Simulation summary

Crystal, Space group, Case, Functional, Result
TiN, Fm-3m, "kink in the step along [010] on the (100) surface, unreconstructed, from the vicinal (21 -1 5) surface with kinks 10.5 Å apart and terraces 8.8 Å wide, the sort of kink that has 0.5 more N atoms than the crystal and its terraces would have", PBEsol, "E_kink(unrelaxed) − E_kink(relaxed) 495 meV; broken-bond count per kink (kinked minus straight step, neighbour cut-off 2.53 Å) 1"
Rh, Fm-3m, "kink in the A step (close-packed, with a square microfacet) on the (111) surface, unreconstructed, from the vicinal (9 7 13) surface with kinks 6.7 Å apart and terraces 8.9 Å wide", PBEsol, "E_kink(unrelaxed) − E_kink(relaxed) 51 meV; broken-bond count per kink (kinked minus straight step, neighbour cut-off 3.20 Å) 1"